DFT results

Within PBEsol (partly with r²SCAN force constants) + T-matrix and Boltzmann transport, C replacing O in α-Al$_{2}$O$_{3}$ (orientation-averaged, 1E20 defects/cm3, defect charge -1 e, 1 unpaired e⁻, free-carrier scattering not included) (remark: the same calculation in r2SCAN missed its lab check on dopants that give free carriers; the defect's scattering is probably a little low; leaves out scattering by the defect's spin or reorientation) is found to have a lattice thermal conductivity κ$_{L}$ at 200 K of 62.9 W/m·K, a lattice thermal conductivity κ$_{L}$ at 400 K of 23.8 W/m·K and a lattice thermal conductivity κ$_{L}$ at 600 K of 15.3 W/m·K.
Si replacing As in cubic BAs (space group F-43m, #216) (charge state -1, free-carrier scattering neglected, defect concentration 1 × 10²⁰ cm⁻³) was studied in HSE06 (partly with r²SCAN force constants) + T-matrix and Boltzmann transport (remark: the same calculation in r2SCAN missed its lab check on dopants that give free carriers), where its lattice thermal conductivity κ$_{L}$ at 200 K equals 371 W/m·K, its lattice thermal conductivity κ$_{L}$ at 400 K equals 227 W/m·K and its lattice thermal conductivity κ$_{L}$ at 600 K equals 175 W/m·K.
Rh replacing Mg in rocksalt MgO (charge state +1, free-carrier scattering neglected, defect concentration 1 × 10²⁰ cm⁻³) was studied in HSE06 (partly with r²SCAN force constants) + T-matrix and Boltzmann transport (remark: the same calculation in r2SCAN missed its lab check on dopants that give free carriers; the defect's scattering is probably a little low), where its lattice thermal conductivity κ$_{L}$ at 200 K equals 62.9 W/m·K, its lattice thermal conductivity κ$_{L}$ at 400 K equals 32.7 W/m·K and its lattice thermal conductivity κ$_{L}$ at 600 K equals 21.5 W/m·K.
Within r²SCAN + T-matrix and Boltzmann transport, Au replacing Ge in zincblende Ge$_{0.5}$Si$_{0.5}$ (space group F-43m, #216) (ordered cell, defect charge -1, defect density 1e20 cm⁻³, scattering by free carriers not included) (remark: this method missed its lab check on dopants that give free carriers; rough, as its electronic state depends on the k-points; the real, disordered material conducts heat much less well; sensitive to a small gap between the defect's levels) is found to have a lattice thermal conductivity κ$_{L}$ at 200 K of 35.2 W/m·K, a lattice thermal conductivity κ$_{L}$ at 400 K of 23.0 W/m·K and a lattice thermal conductivity κ$_{L}$ at 600 K of 18.2 W/m·K.
Interstitial Li in 4H-SiC (4H phase, 1 × 10^20 cm^-3 of defects with charge +1, ignoring scattering by free carriers, mean over crystal directions) was studied in r²SCAN + T-matrix and Boltzmann transport (remark: this method missed its lab check on dopants that give free carriers; the defect's scattering is probably a little low), where its lattice thermal conductivity κ$_{L}$ at 200 K equals 717 W/m·K, its lattice thermal conductivity κ$_{L}$ at 400 K equals 232 W/m·K and its lattice thermal conductivity κ$_{L}$ at 600 K equals 139 W/m·K.
Within PBEsol (partly with r²SCAN force constants) + T-matrix and Boltzmann transport, a vacancy on B's site in zinc-blende BP (space group F-43m) (charge -3, no free-carrier scattering, 1e20 defects/cm³) (remark: the same calculation in r2SCAN missed its lab check on dopants that give free carriers; from a small supercell, whose images affect the defect strongly; a lower structure may have been missed; this charge state may not be the stable one) is found to have a lattice thermal conductivity κ$_{L}$ at 200 K of 263 W/m·K, a lattice thermal conductivity κ$_{L}$ at 400 K of 124 W/m·K and a lattice thermal conductivity κ$_{L}$ at 600 K of 89.1 W/m·K.
Within r²SCAN + T-matrix and Boltzmann transport, Si replacing In in bixbyite In$_{2}$O$_{3}$ (space group Ia-3, #206) (In(S$_{6}$) site, q = +1, without phonon-carrier scattering, n$_{def}$ = 1e20 cm⁻³) (remark: this method missed its lab check on dopants that give free carriers; the defect's scattering is probably a little low) is found to have a lattice thermal conductivity κ$_{L}$ at 200 K of 20.3 W/m·K, a lattice thermal conductivity κ$_{L}$ at 400 K of 9.10 W/m·K and a lattice thermal conductivity κ$_{L}$ at 600 K of 6.11 W/m·K.
Interstitial Si in cubic diamond (C) (charge state -1, 1 unpaired electron, free-carrier scattering neglected, defect concentration 1 × 10²⁰ cm⁻³) was studied in r²SCAN + T-matrix and Boltzmann transport (remark: this method missed its lab check on dopants that give free carriers; leaves out scattering by the defect's spin or reorientation), where its lattice thermal conductivity κ$_{L}$ at 200 K equals 1080 W/m·K, its lattice thermal conductivity κ$_{L}$ at 400 K equals 443 W/m·K and its lattice thermal conductivity κ$_{L}$ at 600 K equals 368 W/m·K.
Within r²SCAN + T-matrix and Boltzmann transport, interstitial F in alpha-Ge (charge state -1, free-carrier scattering neglected, defect concentration 1 × 10²⁰ cm⁻³) (remark: this method missed its lab check on dopants that give free carriers) is found to have a lattice thermal conductivity κ$_{L}$ at 200 K of 73.8 W/m·K, a lattice thermal conductivity κ$_{L}$ at 400 K of 37.2 W/m·K and a lattice thermal conductivity κ$_{L}$ at 600 K of 24.7 W/m·K.
Within PBEsol (partly with r²SCAN force constants) + Boltzmann transport (3- and 4-phonon and isotope scattering), ZnInGaO$_{4}$ (zinc indium gallium oxide) (space group R3m, #160) (site disorder neglected, mean over crystal directions) (remark: not checked against measurements; the real, disordered material conducts heat much less well) is found to have a lattice thermal conductivity κ$_{L}$ at 200 K of 40.8 W/m·K, a lattice thermal conductivity κ$_{L}$ at room temperature of 23.2 W/m·K, a lattice thermal conductivity κ$_{L}$ at 400 K of 16.1 W/m·K and a lattice thermal conductivity κ$_{L}$ at 600 K of 9.98 W/m·K.
Within HSE06 (partly with r²SCAN force constants) + T-matrix and Boltzmann transport, a substitutional F atom in diamond cubic Si (1×10²⁰ cm⁻³ defects in the +1 charge state, F displaced from the lattice site on relaxation, without phonon–carrier scattering) (remark: the same calculation in r2SCAN missed its lab check on dopants that give free carriers; from a small supercell, whose images affect the defect strongly; rough, as an atom is too loosely held to be harmonic; rough, as it relaxed to another structure than r2SCAN's; that move may be an artifact of one k-point; rough, as its distortion may be an artifact of one k-point) is found to have a lattice thermal conductivity κ$_{L}$ at 200 K of 35.8 W/m·K, a lattice thermal conductivity κ$_{L}$ at 400 K of 27.5 W/m·K and a lattice thermal conductivity κ$_{L}$ at 600 K of 22.4 W/m·K.
Interstitial B in zincblende AlAs (charge state +1, free-carrier scattering neglected, defect concentration 1 × 10²⁰ cm⁻³) was studied in HSE06 (partly with r²SCAN force constants) + T-matrix and Boltzmann transport (remark: the same calculation in r2SCAN missed its lab check on dopants that give free carriers; the defect's scattering is probably a little low; from a small supercell, whose images affect the defect strongly), where its lattice thermal conductivity κ$_{L}$ at 200 K equals 42.6 W/m·K, its lattice thermal conductivity κ$_{L}$ at 400 K equals 26.0 W/m·K and its lattice thermal conductivity κ$_{L}$ at 600 K equals 19.3 W/m·K.
C on Ga's site in zinc-blende GaAs (space group F-43m) (charge -1, no free-carrier scattering, 1e20 defects/cm³) was studied in HSE06 (partly with r²SCAN force constants) + T-matrix and Boltzmann transport (remark: the same calculation in r2SCAN missed its lab check on dopants that give free carriers; the defect's scattering is probably a little low; from a small supercell, whose images affect the defect strongly; the force constants are rough), where its lattice thermal conductivity κ$_{L}$ at 200 K equals 30.1 W/m·K, its lattice thermal conductivity κ$_{L}$ at 400 K equals 18.5 W/m·K and its lattice thermal conductivity κ$_{L}$ at 600 K equals 13.5 W/m·K.
Within HSE06 (partly with r²SCAN force constants) + T-matrix and Boltzmann transport, Er replacing Si in β-Si$_{3}$N$_{4}$ (q = -1, defect density 1×10²⁰ cm⁻³, without phonon-carrier scattering, orientational average) (remark: the same calculation in r2SCAN missed its lab check on dopants that give free carriers; the defect's scattering is probably a little low; this method makes the pure crystal's conductivity far too high) is found to have a lattice thermal conductivity κ$_{L}$ at 200 K of 58.7 W/m·K, a lattice thermal conductivity κ$_{L}$ at 400 K of 43.0 W/m·K and a lattice thermal conductivity κ$_{L}$ at 600 K of 34.2 W/m·K.
Within r²SCAN + T-matrix and Boltzmann transport, Sc replacing Ga in wurtzite GaN (space group P6$_{3}$mc, #186) (defect charge q = 0, n$_{def}$ = 1 × 10^20 cm^-3, orientation-averaged) (remark: this method missed its lab check) is found to have a lattice thermal conductivity κ$_{L}$ at 200 K of 259 W/m·K, a lattice thermal conductivity κ$_{L}$ at 400 K of 132 W/m·K and a lattice thermal conductivity κ$_{L}$ at 600 K of 88.8 W/m·K.
Within PBEsol (partly with r²SCAN force constants) + T-matrix and Boltzmann transport, Bi replacing Al in 2H-AlN (q = +2, defect density 1×10²⁰ cm⁻³, without phonon-carrier scattering, orientational average) (remark: the same calculation in r2SCAN missed its lab check on dopants that give free carriers; the defect's scattering is probably a little low; from a small supercell, whose images affect the defect strongly) is found to have a lattice thermal conductivity κ$_{L}$ at 200 K of 119 W/m·K, a lattice thermal conductivity κ$_{L}$ at 400 K of 82.0 W/m·K and a lattice thermal conductivity κ$_{L}$ at 600 K of 61.8 W/m·K.
Interstitial H in baddeleyite-type HfO$_{2}$ (q = +1, defect density 1×10²⁰ cm⁻³, without phonon-carrier scattering, orientational average) was studied in PBEsol (partly with r²SCAN force constants) + T-matrix and Boltzmann transport (remark: the same calculation in r2SCAN missed its lab check on dopants that give free carriers; the defect's scattering is probably a little low; the host's anharmonic force constants fit less well than usual), where its lattice thermal conductivity κ$_{L}$ at 200 K equals 20.3 W/m·K, its lattice thermal conductivity κ$_{L}$ at 400 K equals 9.20 W/m·K and its lattice thermal conductivity κ$_{L}$ at 600 K equals 6.17 W/m·K.
Within PBEsol (partly with r²SCAN force constants) + T-matrix and Boltzmann transport, Ge replacing B in BN (space group F-43m, #216) (charge state +1, free-carrier scattering neglected, defect concentration 1 × 10²⁰ cm⁻³) (remark: the same calculation in r2SCAN missed its lab check on dopants that give free carriers; the defect's scattering is probably a little low; from a small supercell, whose images affect the defect strongly) is found to have a lattice thermal conductivity κ$_{L}$ at 200 K of 524 W/m·K, a lattice thermal conductivity κ$_{L}$ at 400 K of 321 W/m·K and a lattice thermal conductivity κ$_{L}$ at 600 K of 271 W/m·K.
Within r²SCAN + T-matrix and Boltzmann transport, Be replacing Ga in monoclinic Ga$_{2}$O$_{3}$ (Ga tetrahedral site, q = -1, defect density 1e20 cm⁻³, without phonon–carrier scattering, orientation-averaged) (remark: this method missed its lab check on dopants that give free carriers; the defect's scattering is probably a little low; the change in the bonds probably reaches beyond the atoms calculated) is found to have a lattice thermal conductivity κ$_{L}$ at 200 K of 27.8 W/m·K, a lattice thermal conductivity κ$_{L}$ at 400 K of 12.6 W/m·K and a lattice thermal conductivity κ$_{L}$ at 600 K of 8.26 W/m·K.
Within r²SCAN + T-matrix and Boltzmann transport, Sb replacing P in cubic InP (space group F-43m, #216) (N$_{defect}$ = 1E+20 cm-3, zero defect charge) (remark: this method missed its lab check) is found to have a lattice thermal conductivity κ$_{L}$ at 200 K of 39.9 W/m·K, a lattice thermal conductivity κ$_{L}$ at 400 K of 21.6 W/m·K and a lattice thermal conductivity κ$_{L}$ at 600 K of 14.6 W/m·K.
H replacing P in zincblende GaP (space group F-43m, #216) (1×10²⁰ cm⁻³ defects in the +2 charge state, H displaced from the lattice site on relaxation, without phonon–carrier scattering) was studied in PBEsol (partly with r²SCAN force constants) + T-matrix and Boltzmann transport (remark: the same calculation in r2SCAN missed its lab check on dopants that give free carriers; the defect's scattering is probably a little low; rough, as an atom is too loosely held to be harmonic), where its lattice thermal conductivity κ$_{L}$ at 200 K equals 26.8 W/m·K, its lattice thermal conductivity κ$_{L}$ at 400 K equals 16.5 W/m·K and its lattice thermal conductivity κ$_{L}$ at 600 K equals 12.3 W/m·K.
O on P's site in zinc-blende AlP (space group F-43m) (charge -1, O relaxed off the site, no free-carrier scattering, 1e20 defects/cm³) was studied in PBEsol (partly with r²SCAN force constants) + T-matrix and Boltzmann transport (remark: the same calculation in r2SCAN missed its lab check on dopants that give free carriers; the defect's scattering is probably a little low), where its lattice thermal conductivity κ$_{L}$ at 200 K equals 60.7 W/m·K, its lattice thermal conductivity κ$_{L}$ at 400 K equals 33.1 W/m·K and its lattice thermal conductivity κ$_{L}$ at 600 K equals 23.3 W/m·K.
Within HSE06 (partly with r²SCAN force constants) + T-matrix and Boltzmann transport, H replacing O in wurtzite ZnO (q = +1, defect density 1×10²⁰ cm⁻³, without phonon-carrier scattering, orientational average) (remark: the same calculation in r2SCAN missed its lab check on dopants that give free carriers; the defect's scattering is probably a little low; rough, as an atom is too loosely held to be harmonic) is found to have a lattice thermal conductivity κ$_{L}$ at 200 K of 39.8 W/m·K, a lattice thermal conductivity κ$_{L}$ at 400 K of 22.6 W/m·K and a lattice thermal conductivity κ$_{L}$ at 600 K of 15.5 W/m·K.
Si replacing Ga in GaSb-I (charge state +1, free-carrier scattering neglected, defect concentration 1 × 10²⁰ cm⁻³) was studied in HSE06 (partly with r²SCAN force constants) + T-matrix and Boltzmann transport (remark: the same calculation in r2SCAN missed its lab check on dopants that give free carriers; the defect's scattering is probably a little low), where its lattice thermal conductivity κ$_{L}$ at 200 K equals 52.7 W/m·K, its lattice thermal conductivity κ$_{L}$ at 400 K equals 25.8 W/m·K and its lattice thermal conductivity κ$_{L}$ at 600 K equals 16.5 W/m·K.